| formula | case | theory | ΔE vs. the undeformed cell [meV per atom] | uniaxial tensile stress (negative in compression) [GPa] |
|---|---|---|---|---|
| Chevrel-phase LiMo₆Se₈ | [1-100] axis strained by +3%, remaining dimensions unchanged | DFT (PBEsol) | 3.418 | 1.827 |